DFT results

When BeHg2ZnTe4 in No. 25 is calculated with evGW0@r²SCAN, the theoretical direct gap Eg,dir is 1.242 eV.

When Rb2NaAgTiS4 in No. 21 is calculated with DFT (PBEsol), the average volume per atom is 28 Å^3/atom.

We ran optB88-vdW on CsCl2 in I4/mmm (-0.5% uniaxial strain along [100]) and found that its strain energy is 0.041 meV/atom and its applied uniaxial stress (σ > 0 for tension) is -0.068 GPa.

When CuBi2MnO6 in C2/m is calculated with HSE06 hybrid DFT (remark: not the ground state), the net spin moment is 0.4 μ_B/atom.

We ran r2SCAN meta-GGA on Fe2Co3Ge in No. 164 (uniaxial strain ∥ [0001]: -1%) and found that its mean ε_trans is 0.194 %.

When TlSiS3 in No. 162 ((0001)-plane biaxial strain: +1.5%) is calculated with rVV10, the lowest optical phonon frequency at Γ (imaginary shown as negative) is 23.50 1/cm.

When Al2Ir in No. 12 (fixed Al2Cu cell) is calculated with r²SCAN+SOC, the DOS near EF (about ±0.2 eV) is 0.349 states/eV per atom.

We ran DFT-LDA on NaLi2BiBr6 in No. 148 and found that its average volume per atom is 27 Å^3/atom.

We ran r2SCAN meta-GGA on Au2Al in No. 65 and found that its lowest optical phonon frequency at Γ (imaginary shown as negative) is -47.10 1/cm.

We ran PET-MAD-S 1.6 (machine-learned potential) on LaScAuSi2 in No. 119 and found that its c44 is 41.32 GPa, its Poisson's ratio from the Hill-averaged bulk and shear moduli is 0.271, its polycrystalline longitudinal elastic wave velocity vl is 4.535 km/s, its vt (polycrystal) is 2.543 km/s and its Debye characteristic temperature from elastic data is 306.2 K.

We ran PBEsol on HSE06 bands with spin–orbit coupling on In2Al2N3P in No. 5 and found that its directionally averaged electron mobility at room temperature is 933.6 cm² V⁻¹ s⁻¹ and its isotropically averaged hole mobility (T = 300 K) is 126.2 cm² V⁻¹ s⁻¹.

When Cu2In in No. 160 is calculated with HSE06 hybrid DFT (remark: doubtful), the DOS near EF (about ±0.2 eV) is 0.249 states/eV per atom and the average electron speed at the Fermi level is 11.95 10⁵ m/s.

We ran G0W0+BSE on Cs2HgSe2 in No. 139 and found that its electron–hole binding energy of the lowest direct excitonic state is 0.830 eV and its index of refraction n at a wavelength of 589 nm accounting for electron-hole attraction is 1.994.

We ran r2SCAN meta-GGA on TiCoAgCu in No. 99 and found that its theoretical Eg is 0.0 eV.

When Ag3Al in No. 44 is calculated with EAM (force field) (remark: without LO-TO splitting), the highest-frequency Γ mode without LO–TO splitting is 245 1/cm.

When TiAu2Al in No. 194 is calculated with DFT (PBEsol), the bulk modulus K is 153 GPa.